Computed values

rubidium sodium gold arsenide (RbNaAuAs) (Ama2) | PET-OMAD-S (machine-learned potential) (remark: without LO-TO splitting) | highest phonon wavenumber at q = 0 (without LO–TO splitting): 217 1/cm
In6AlP5As2 (R3m) | DFT (PBEsol) (remark: without LO-TO splitting) | highest phonon wavenumber at q = 0 (without LO–TO splitting): 426 1/cm